Formula & Case & Functional & Remark & Co-C separation at the saddle point for the dissociating bond [Å] & Transition-state imaginary-mode wavenumber with immobile slab atoms, sign dropped [cm^-1] & net charge on the adsorbate at the saddle point (Bader partitioning) [e] & ΔZPE‡ (forward) [eV] \\
\hline
surface Co(CO)4 splitting into Co(CO)3 and CO, all adsorbed, on Al/Co-terminated CoAl(110) precovered with 3.3 C2H5 per nm² & 0.91 nm² surface supercell & rev-vdW-DF2 & the barrier may be too high, as the path starts above the reactants' lowest state & 2.77 & 23 & -1.56 & -0.01 \\